Simulation summary

According to r²SCAN, a Zn atom (bonded to 4 O at 1.92 to 2.08 Å) in amorphous In-Ga-Zn oxide (In:Ga:Zn = 2:1:2) (defect-free, quenched sample 2) (remark: such values missed their lab check; a learned potential made the glass) has a ⁶⁷Zn NMR quadrupolar coupling parameter C_Q of -17.2 MHz and a quadrupolar asymmetry parameter ηQ of 0.80. According to PBE0-D3(BJ)//ωB97X-D3(BJ), the gas-phase dissociation Rh(Me-amd) → Rh + Me-amd (Me-amd: N,N'-dimethylacetamidinato) (remark: not checked against measurements; a ground state's spin is unsure; an atom's spin-orbit lowering may be too small) has a bond dissociation energy at 0 K of 2.74 eV. According to r2SCAN+rVV10//rev-vdW-DF2, the reaction Al(C2H5)(Cp)* → Al(C2H5)* + (Cp)* on Al-terminated θ-CuAl2(001) (remark: the same calculation in rev-vdW-DF2 missed its lab check; a bond is so stretched that an adsorbate may be little more than its pieces; the saddle has no imaginary mode on a rigid slab) has an intrinsic activation energy of the surface step, from the adsorbed reactant of 0.04 eV. At the rev-vdW-DF2//r2SCAN+rVV10 level, the removal of one surface atom as H2O(g) on OH-terminated a-SiO2 with 2.8 HCl/nm² adsorbed (rearranged structure) (surface unit cell of 1.45 nm²) (remark: not checked against measurements; a rebuilt layer, which a real surface needn't reach; an upper bound; one patch of a glass that a learned potential made) shows an E_removal (easiest site found, any ligands from the surface) of 1.05 eV. At the r2SCAN+rVV10 level, one Li atom on free-standing monolayer 1H-MoS2 with Re in place of one Mo (remark: not checked against measurements) shows an activation energy for penetration of the sheet from the site where it lands of 3.28 eV. At the r2SCAN+rVV10 level, an Al atom (bonded to C and 2 Cl, and to O of the surface) of intact adsorbed AlMeCl2 on a-Al2O3 functionalized with OH at 7.2 groups/nm² (surface coverage 0.90 nm⁻²) (remark: one small patch, and a learned potential made the glass; the surface is metastable, as it has a lower form) shows a r(Al-C) of 1.93 angstrom, a d_min(Al–Cl) of 2.18 angstrom, a length of the longest aluminum–chlorine bond of 2.19 angstrom, an interatomic distance of the Al-O bond (adsorbate to substrate) of 1.82 angstrom and a z − z(top heavy atom of the adsorbate-free surface) of 0.9 angstrom. At the r²SCAN level, tetragonal (P42/nmc) HfO2 with In on 6.25% of the cation sites and Ta on 6.25% of the cation sites (stress-free, one quasi-random Hf28In2Ta2O64 cell) (remark: not checked against measurements; the tetragonal cell is distorted, and is tetragonal only on average) shows an average ion-clamped dielectric constant ε∞ of 4.74. At the ωB97X-D3(BJ) level, gaseous P(tBu)Cl2⁺ (doublet, cation of: (tert-butyl)dichlorophosphine) shows a central atom–ligand distance d(P–C) of 1.845 angstrom, a central atom–ligand distance d(P–Cl) of 1.957 angstrom, a θ(C–P–Cl) of 112 deg and a Cl–P–Cl angle of 109 deg.